Calculated properties

Sc₉O₅Te₅ (P4/n) / r2SCAN+rVV10 / formation energy: -2.35 eV/atom
Ca₇AgPt₂₄O₄₈ (Cmmm) / r2SCAN meta-GGA / formation energy: -1.16 eV/atom
AgGa₅Se₈ (P-42m) / r2SCAN+rVV10 / formation energy: -0.64 eV/atom
NiGa₃₁Sb₂₄As₈ (Cm) / r2SCAN+rVV10 / formation energy: -0.23 eV/atom
CaCdO₂ (Pnma) / r2SCAN meta-GGA / formation energy: -2.15 eV/atom
Ti3CO2 (Fddd) / r2SCAN meta-GGA / formation energy: -2.19 eV/atom
Y2AgTe (Cmcm) / r2SCAN+rVV10 / formation energy: -0.93 eV/atom
PbZn₃₁O₁₆S₁₆ (C2) / r2SCANh / formation energy: -1.25 eV/atom
LiBiMgO₄ (Imma) / r2SCAN meta-GGA / formation energy: -1.76 eV/atom
spinel Y₂MgS₄ / r2SCAN meta-GGA / formation energy: -2.19 eV/atom
Mg₄NiO₄(OH)₂ (P-3) / r2SCAN+U+rVV10 / formation energy: -2.32 eV/atom
NaAuSn (Pnma) / r2SCAN meta-GGA / formation energy: -0.39 eV/atom
Sr2Ag2Sn (C2/c) / r2SCAN meta-GGA / formation energy: -0.49 eV/atom
NaPrTe₂ (R-3m) / r2SCAN+rVV10 / formation energy: -1.58 eV/atom
SrPb3S4 (P4/mmm) / r2SCAN+rVV10 / formation energy: -1.13 eV/atom
Th₂ScGa₂ (P4/mbm) / r2SCAN meta-GGA / formation energy: -0.55 eV/atom
Ca₂₄FeRu₅O₃₆ (P-3) / r2SCAN meta-GGA / formation energy: -2.70 eV/atom
HfSnO₄ (Cmmm) / r2SCAN meta-GGA / formation energy: -2.82 eV/atom
double perovskite Ba₂CaTeO₆ / r2SCAN meta-GGA / formation energy: -2.65 eV/atom
TmTaO₄ (P2/c) / r2SCAN+rVV10 / formation energy: -3.67 eV/atom
KAgZrS₃ (Cmcm) / r2SCAN+rVV10 / formation energy: -1.35 eV/atom
YGaI (P-3m1) / rev-vdW-DF2 / formation energy: -1.09 eV/atom
Sb2Se2S (Pnma) / r2SCAN+rVV10 / formation energy: -0.29 eV/atom
Li₄Fe₃GaO₈ (R-3m) / r2SCAN+U+rVV10 / formation energy: -2.00 eV/atom